DFT-LDA predicts that rhombohedral AlGaO₃ in R3m (remark: doubtful: it includes the strain energy of another functional's geometry) has a formation enthalpy of -2.56 eV per atom.
DFT (PBE) gives rock-salt TiN in Fm3̄m a formation enthalpy of -1.69 eV per atom. In the lab, it shows a formation enthalpy of -80 kcal/mol (298 K).
DFT (PBE) predicts that rhombohedral CdPbTe₂ in R3̄m has a formation enthalpy of -0.34 eV per atom.
DFT (r2SCAN) gives hexagonal Pb₂Mo in P6₂22 a formation enthalpy of 0.70 eV per atom.
DFT (PBEsol) predicts that monoclinic Mn₃Ca₂O₈ in C2/m (remark: not the ground state) has a formation enthalpy of -2.27 eV per atom.
DFT (PBE) gives hexagonal Si₂GeC in P6₃mc a formation enthalpy of 0.36 eV per atom.
DFT (PBEsol) gives monoclinic Al₂GeSiO₇ in Cm a formation enthalpy of -2.60 eV per atom.
DFT (PBEsol) predicts that orthorhombic MgLiN in Pnma has a formation enthalpy of -0.73 eV per atom.
DFT-LDA predicts that rhombohedral ordered Hf₀.₆Zr₀.₄C in R3̄m (remark: doubtful: it includes the strain energy of another functional's geometry) has a formation enthalpy of -0.99 eV per atom.
DFT (PBEsol) predicts that 2H-WS2 in P63/mmc (remark: doubtful: it includes the strain energy of another functional's geometry) has a formation enthalpy of -0.97 eV per atom. In the lab, it shows a formation enthalpy of -259.4 kJ/mol (hexagonal, 298 K).
PBE+D3 gives a freestanding sheet of rhombohedral AsSbSe₂Te in R3m (number of layers: 1) (remark: doubtful: it includes the strain energy of another functional's geometry) a formation enthalpy of -0.05 eV per atom.
DFT (PBEsol) predicts that tetragonal Ni₂YB₂C in I4/mmm has a formation enthalpy of -0.55 eV per atom.
PET-OMat-S (machine-learned potential) gives tetragonal ordered GaP₀.₂₅As₀.₅Sb₀.₂₅ in P4̄2m a formation enthalpy of -0.27 eV per atom.
PBE+rVV10L gives ilmenite-type TiCoO₃ (remark: doubtful: it includes the strain energy of another functional's geometry) a formation enthalpy of -2.17 eV per atom. Experiment gives TiCoO3 (R-3) a formation enthalpy of -1207.5 kJ/mol, or -2.503 eV/atom (trigonal, 298 K).
DFT (PBEsol) gives orthorhombic ordered ZnSe₀.₂Te₀.₈ in Imm2 a formation enthalpy of -0.45 eV per atom.
r²SCAN+rVV10 predicts that monoclinic W₃NbS₃Se₅ in Pm (remark: doubtful: it includes the strain energy of another functional's geometry) has a formation enthalpy of -0.80 eV per atom.
PW91 gives orthorhombic Si₃Ge₂Sn in Imm2 (remark: doubtful: it includes the strain energy of another functional's geometry) a formation enthalpy of 0.10 eV per atom.
DFT (PBEsol) gives triclinic ordered YAl₁.₅Ga₀.₅N₃ in P1 a formation enthalpy of -1.38 eV per atom.
RPBE gives tetragonal Pb₃Si₂C in I4̄m2 (remark: doubtful: it includes the strain energy of another functional's geometry) a formation enthalpy of 0.94 eV per atom.
DFT (r2SCAN) predicts that orthorhombic NiFeB₂ in Pmn2₁ has a formation enthalpy of -0.21 eV per atom.
LAK predicts that NaCl-type LiI (remark: doubtful: it includes the strain energy of another functional's geometry) has a formation enthalpy of -1.45 eV per atom. In the lab, it shows a formation enthalpy of -65.07 kcal/mol (298 K).
DFT (PBE) gives tetragonal ZrSnMgSrO₆ in I4̄ (remark: doubtful: it includes the strain energy of another functional's geometry) a formation enthalpy of -2.55 eV per atom.
PBE+D3(BJ) gives rhombohedral BiSb₃I₁₂ in R3 a formation enthalpy of -0.71 eV per atom.
DFT (r2SCAN) predicts that trigonal ordered Sc₀.₅Ga₀.₅N in P3m1 (remark: doubtful: it includes the strain energy of another functional's geometry) has a formation enthalpy of -1.22 eV per atom.
DFT (PBE) predicts that trigonal VSiC₂ in P3m1 has a formation enthalpy of 0.07 eV per atom.
PET-OMat-S (machine-learned potential) predicts that ε-In₂S₃ has a formation enthalpy of -0.53 eV per atom. In the lab, In2S3 (I41/amd) shows a formation enthalpy of -355.8 kJ/mol (298 K).
DFT-LDA predicts that orthorhombic CsI₃ in Pnma (remark: doubtful: it includes the strain energy of another functional's geometry) has a formation enthalpy of -1.26 eV per atom. In experiments on CsI3 (Pnma), the formation enthalpy is -361 kJ/mol (orthorhombic).
DFT (PBEsol) gives monoclinic Al₂Y₅LaO₁₂ in Cm a formation enthalpy of -3.53 eV per atom.
LAK predicts that monoclinic ordered Ta₁.₅Nb₀.₅O₅ in Pm (remark: doubtful: it includes the strain energy of another functional's geometry) has a formation enthalpy of -3.02 eV per atom.
DFT (PBE) gives NaCl-type CsI a formation enthalpy of -1.67 eV per atom. When CsI (Pm-3m) is measured, the formation enthalpy is -337 kJ/mol (298 K).
DFT (PBE) gives monoclinic ordered PbCdS₀.₅Se₁.₅ in Pm a formation enthalpy of -0.51 eV per atom.
DFT-LDA gives rhombohedral ordered Sn₂SbBr₀.₇₅Cl₀.₂₅ in R3̄m a formation enthalpy of -0.41 eV per atom.